{"compound": "lithium niobite (LiNbO2)", "system": "substitutional ruthenium impurity at the niobium site, sublattice concentration 1/8", "method": "DFT (PBEsol)", "substitution energy [eV]": 5.36}
{"compound": "Fe8Co2Si", "space_group": "C2/m", "system": "(001) surface, 11.9 Å film", "method": "DFT (r2SCAN)", "density of states within about 0.2 eV of the Fermi level [states/eV per atom]": 0.608, "spin polarisation near the Fermi level [%]": -41.47, "largest spin moment on one atom [μB]": 3.139}
{"compound": "K5H3F2(010) slab", "space_group": "C2/m, No. 12", "system": "slab thickness = 7.7 Å", "method": "hybrid DFT (HSE06)", "electron affinity [eV]": 0.73}
{"compound": "ordered CrW0.5Mo0.5C2", "space_group": "Pmm2, No. 25", "system": "neutral antisite molybdenum on the tungsten sublattice, 32-atom supercell", "method": "HSEsol", "density of states within about 0.4 eV of the Fermi level [states/eV per atom]": 0.196}
{"compound": "Ca2Sc2Sb2P", "space_group": "I4/mmm", "system": "neutral P-on-Sb antisite, 35-atom cell, from the pure elements", "method": "DFT (r2SCAN)", "formation energy [eV]": 0.14}
{"compound": "SnRhSr", "space_group": "P4/nmm, No. 129", "system": "neutral boron in an interstitial position, 24-atom host supercell, chemical potentials taken from the elemental phases", "method": "LAK", "remark": "doubtful: it includes the strain energy of another functional's geometry", "formation energy [eV]": 1.20}
{"compound": "Hf2NbVN4", "space_group": "Cm", "method": "r2SCAN+rVV10", "volume [Å³ per atom]": 10.8}
{"compound": "AlMn2Si(110) slab", "space_group": "P4/mmm, No. 123", "system": "slab thickness = 8.1 Å", "method": "DFT (r2SCAN)", "density of states within about 0.2 eV of the Fermi level [states/eV per atom]": 0.603, "spin polarisation near the Fermi level [%]": -36.38, "largest spin moment on one atom [μB]": 2.998}